Computed values

Q: What does DFT (r2SCAN) give for a Zn atom (bonded to 4 O; 3.65 Å from the defect) at an O vacancy holding one H (charge +1; as H on metal; the missing O was bonded to 2 Ga and 1 Zn; nearest metals Ga at 1.7 Å, Zn at 1.8 Å, Ga at 2.1 Å, Zn at 3.6 Å and In at 3.6 Å) in amorphous InGaZnO4 (cooled at 3 K/ps) (remark: not checked against measurements; a learned potential made the glass; includes a lasting rearrangement of the glass; without the cell's charged background, about 0.2 eV higher per unit of positive charge; with the core hole its sign may differ)?
A: The initial-state Zn 1s binding-energy shift (relative to its element's mean in the defect-free film) is 0.14 eV and the initial-state Zn 1s binding-energy shift (relative to the same atom without the defect) is 0.15 eV.